According to r2SCAN, Mn2Ni4InSn in I41/amd has a magnetic moment of 1.15 μB per atom.